Calculated properties

We ran r2SCANh on La3 O7 Sb1 (space group No. 63) and found that its low-frequency dielectric constant is 30.
When Ag1 Hg1 Se3 Tl1 (space group No. 8) is calculated with hybrid DFT (HSE06), the volumetric mass density is 7.05 g cm⁻³ and the signed distance to the hull of all other phases (positive above) is 7 meV/atom.
When LaY3S6 (space group P21/m) is calculated with phonons at Γ and the response to a field (r2SCAN+rVV10), the εs (AMSET input) is 15.2 and the polar phonon effective energy ħω_eff is 40 meV.
We ran PBEsol+U+V on Ca1 Fe1 La1 O6 Ta1 (space group No. 7) (element: Fe) and found that its average Hubbard interaction ⟨U⟩ by the linear-response (LR) method is 7.51 eV, its linear-response inter-site V averaged over the ligands is 0.92 eV and its d character of the VBM (PBEsol+U+V) is 26 %.
We ran r2SCAN+U on O6 Ti1 V2 (space group No. 60) and found that its largest local moment is 0.82 Bohr magnetons, its spontaneous magnetization is 0.26 T and its min(E_non-FM) − EFM is 1.9 meV per magnetic atom.
When Mn1 Nb1 Si1 (space group No. 189) is calculated with DFT (r2SCAN), the volumetric mass density is 6.78 g cm⁻³, the signed distance to the hull of all other phases (positive above) is 11 meV/atom, the crystal binding energy relative to isolated atoms is 5.38 eV atom⁻¹ and the DOS at the Fermi level is 0.56 per eV per atom.
When C1 P2 Sc4 (space group No. 55) is calculated with DFT (r2SCAN), the cell volume per atom is 18 Å^3/atom.
We ran DFT (r2SCAN) on Nb1 Ru1 Si1 (space group No. 46) and found that its cell volume per atom is 15 Å^3/atom.
We ran DFT (r2SCAN) on the (011) surface of CsVTeO6 (space group Imma) and found that its surface energy is 1.0 J m-2.
When Ag2 Ca1 Zn3 (space group No. 191) is calculated with DFT (r2SCAN), the room-temperature resistivity is 13 uOhm cm.
When Ca1 Hf3 N4 (space group No. 194) is calculated with DFT (r2SCAN), the net transport spin polarization along the majority-spin direction is 0.00 %, the lowest plasma frequency ωp along any direction is 3.77 eV, the largest plasma energy ħω_p along any direction is 5.02 eV, the resistivity–mean free path product is 16.7 10⁻¹⁶ Ω m², the best-axis ρλ product is 14.3 10⁻¹⁶ Ω m² and the ρλ along the worst axis is 25.5 10⁻¹⁶ Ω m².
When P2 S6 Sr2 (space group No. 14) is calculated with DFT (r2SCAN), the K0 is 32 GPa.
When the (170) surface of CaPtZn2 (space group Cmcm) is calculated with DFT (r2SCAN), the work function Φ is 3.3 eV.
When zinc-blende GaSb (space group F-43m) (start: HSE06) is calculated with G₀W₀@HSE06 (with r2SCAN's spin-orbit coupling added), the lowest direct QP gap from one-shot GW on HSE06 with spin-orbit interaction included is 0.72 eV and the Eg^dir − Eg (HSE06+G0W0, with SOC) is 0.00 eV.
We ran DFT (r2SCAN) on NiUSe3 (space group Pnma) and found that its cell volume per atom is 21 Å^3/atom.
We ran DFT (r2SCAN) on Ba6CuAg (space group P-31c) and found that its volumetric mass density is 3.83 g cm⁻³, its crystal binding energy relative to isolated atoms is 2.40 eV atom⁻¹ and its DOS at the Fermi level is 0.97 per eV per atom.